Computed values

We ran ωB97X-D3(BJ) on the gas-phase reaction Ru(acac)2(CO) + cyclo[NHSiH2NHSiH2] → RuH(cyclo[NSiH2NHSiH2])(acac)2(CO) (second reactant: a molecular model of a silazane ring of two Si; surface modeled: silicon nitride; acac: acetylacetonate) (remark: the product's new H bridges the metal and a ligand's carbon; a species has a lower, rearranged form; the path may end in a higher isomer of the product) and found that its partial charge on the product's ruthenium atom (Hirshfeld scheme) is 0.57 e.
When the gas-phase oxidative addition Ru(cymene) + CH4 → RuH(cymene)(CH3) (cymene: p-cymene) is calculated with ωB97X-D3(BJ), the partial charge on the product's ruthenium atom (Hirshfeld scheme) is 0.32 e.
We ran ωB97X-D3(BJ) on the gas-phase reaction Ru(C2H5)Cp(CO) + Si(NH2)(OSiH3)3 → RuH(NHSi(OSiH3)3)(C2H5)Cp(CO) (second reactant: a molecular model of an amino group on oxide; surface modeled: silicon oxynitride) (remark: a species has a lower, rearranged form) and found that its partial charge on the product's ruthenium atom (Hirshfeld scheme) is 0.44 e.